Task: estimate the HSE06 result for monoclinic V3Na2O6F5 in #9.
Answer: calculated bandgap 3.65 eV

Q: What does HSE06 give for cubic NbAlPbSrO6 in #216?
A: The calculated bandgap is 4.22 eV.

Task: estimate the HSE06 result for K2MoO3Se in C2/m.
Answer: calculated bandgap 3.41 eV

Task: estimate the HSE06 result for tetragonal TaCu2AgS4 in #111.
Answer: calculated bandgap 2.78 eV

Task: estimate the r2SCAN result for Li4Bi2O5 in P2/c.
Answer: calculated bandgap 2.25 eV

Q: What does vdW-DF3-opt2 give for trigonal BiTe2 in #164?
A: The calculated bandgap is 0.00 eV.

In experiments on Ge0.5Si0.5 (alloy, amorphous), the optical gap is 1.45 eV (film, hydrogenated a-Si,Ge:H, about 50 at.% Ge, glow discharge, Tauc plot).
Task: estimate the HSE06+D3 result for 2H-Ge0.5Si0.5.
Answer: calculated bandgap 0.92 eV

Task: estimate the HSE06 result for cubic MoSBr in #216.
Answer: calculated bandgap 1.84 eV